crystal, symmetry, functional, result
YAcRb2S4, P2/m, r2SCAN, mean bond length at the S site for 6-fold coordination 3.142 Å
Sr5Te3SSe, Cm, PBEsol, mean bond length at the S site for 6-fold coordination 3.082 Å; mean bond length at the Te site for 6-fold coordination 3.263 Å
Sn2Pb2TeS2Se, Cm, r2SCAN, mean bond length at the S site for 6-fold coordination 2.988 Å; mean bond length at the Te site for 6-fold coordination 3.191 Å
Sn2Pb2Te2SSe, Cm, r2SCAN, mean bond length at the S site for 6-fold coordination 3.054 Å; mean bond length at the Te site for 6-fold coordination 3.206 Å
MgSr5SeS5, Cm, r2SCAN, mean bond length at the S site for 6-fold coordination 2.973 Å; mean bond length at the Se site for 6-fold coordination 3.035 Å
Mg3SeS2, Cmcm, r2SCAN, mean bond length at the S site for 6-fold coordination 2.630 Å
Sn2Pb2Se2STe, Pmmm, r2SCAN, mean bond length at the S site for 6-fold coordination 2.991 Å
La6P4SeS, C2/m, r2SCAN, mean bond length at the S site for 6-fold coordination 3.067 Å; mean bond length at the Se site for 6-fold coordination 3.106 Å
InSbSTe2, C2/m, r2SCAN+D3(BJ), mean bond length at the S site for 6-fold coordination 2.920 Å
YSc2In3S6, C2/m, r2SCAN, mean bond length at the S site for 6-fold coordination 2.909 Å
SnPb3S4, C2/m, r2SCAN, mean bond length at the S site for 6-fold coordination 2.968 Å
ordered ZrTe0.25S0.75, Pmm2, r2SCAN, mean bond length at the S site for 6-fold coordination 2.681 Å
ordered PbS0.75Te0.25, C2/m, HSE06, mean bond length at the S site for 6-fold coordination 3.014 Å
Ra2SO, Imm2, r2SCAN, mean bond length at the S site for 6-fold coordination 3.252 Å
Pb3Sr2BaS6, C2/m, HSE06, mean bond length at the S site for 6-fold coordination 3.039 Å
Sn2Ge3Se2S3, Cm, PBEsol, mean bond length at the S site for 6-fold coordination 2.806 Å